Calculated properties

Calculations on the silicon–hafnium neutral-atom pair in isolation (lowest electronic state found, relative to the separated-atom limit) with scalar-relativistic MP2 (remark: not checked against measurements; lacks spin-orbit coupling, which matters here; less sure, as one determinant describes the pair poorly) yield a V(r = 1.6 Å) of 6.869 eV, a V(r = 2 Å) of -1.534 eV and a V(r = 2.2 Å) of -2.600 eV.
With r2SCAN meta-GGA, we obtain for an O atom (bonded to 3 In and 1 Zn; 3.33 Å from the defect) at an O vacancy (charge 0; the missing O was bonded to 1 In, 1 Ga and 2 Zn; nearest metals Zn at 1.5 Å, Ga at 1.7 Å, In at 1.9 Å, Zn at 2.6 Å and Zn at 3.6 Å) in amorphous In-Ga-Zn oxide (In:Ga:Zn = 2:1:2) (remark: such values missed their lab check; a learned potential made the glass) an oxygen-17 quadrupolar coupling C_Q of -1.24 MHz and an electric field gradient asymmetry parameter of 0.76.
Calculations on MoCl5 adsorbed on a full inhibitor layer of 1-hexyne (bound by BuCCH → C6H9* + ½ H2; 5.6 per nm²), less one molecule per cell, on bare TiN(100) (1.78 nm² cell) with r²SCAN+rVV10 (remark: the adsorbed precursor is ionized, so this holds only at about one per cell) yield a shortest distance from the molecule's Cl to an inhibitor's H of 2.76 Å, a height of the precursor Mo atom above the topmost heavy atom of the undisturbed layer of 0.9 Å and a net molecular charge in the adsorbed state (Bader partitioning) of -0.70 e.
With PW6B95-D3(BJ)//ωB97X-D3(BJ), we obtain for the ligand-exchange pathway from SnCl4 + AlI3 to SnCl3I + AlClI2 in the gas phase (remark: not checked against measurements) an enthalpy change of the reaction at 298 K of -33.2 kJ mol⁻¹.
Calculations on the reaction [C5H9O2]* + Mo(CO)6 → [C5H9O2]Mo(CO)5* + CO at a full inhibitor layer of pivalic acid (bound by tBuCOOH + OH* → C5H9O2* + H2O; 3.6 per nm²), less one molecule per cell, on amorphous Al2O3 with 7.2 OH/nm² (cell footprint 1.11 nm², gas pressure set to 10 Pa) with transition-state theory on ωB97M-V//r²SCAN+rVV10 (remark: not checked against measurements; one patch of a glass that a learned potential made; the slab has a lower form; with estimated vibrations) yield an Arrhenius activation energy referenced to the adsorbed state at 250 °C of 1.53 eV, a log10 of the forward rate constant from the adsorbed state (s⁻¹) at 250 °C of -2.5, a lg(k_rev/s⁻¹), T = 250 °C of 8.3 and a log10 of the fraction of impinging molecules that react at 250 °C of -14.6.
Calculations on CO adsorbed on (112)-oriented, Si-terminated tetragonal MoSi2 after prior adsorption of 7.3 O atoms/nm² (1.24 nm² of surface per periodic cell) with rev-vdW-DF2 (remark: the surface itself rearranges; the layer rearranges into a lower form than its reference; the layer has a lower arrangement that the search missed; may include a further rebuilding of the surface) yield an adsorbate net charge from Bader charge analysis of -0.50 e, an adsorbate-induced work function change of 0.04 eV and a harmonic ν_max of the adsorbate of 1865 cm^-1.
With PBEsol ΔSCF on r²SCAN geometries, we obtain for an oxygen–silicon divacancy in α-quartz SiO2 in P3_221 (charge 0, atom: Si with 4 O at 1.61 to 1.69 Å, 1.4 Å from the defect) (remark: such values missed their lab check; the pair came apart as it relaxed; the frozen core may make Si's shifts 10 to 20% too large) a Si 2p binding energy shift with respect to the pristine bulk of 0.53 eV.
Calculations on a 2-atom Ti cluster on bare GaAs(110) (lowest form found, including any reaction with the surface) with rev-vdW-DF2 (remark: the same calculation in r2SCAN+rVV10 missed its lab check; it reacts with the surface, and a lower structure may well be missing) yield an energy gain per atom on clustering of isolated adatoms (positive if clustering is favourable) of 0.70 eV, a formation energy per metal atom (reference: bulk metal) of 0.65 eV and an Eb/n relative to isolated gas-phase atoms (positive = bound) of 4.73 eV.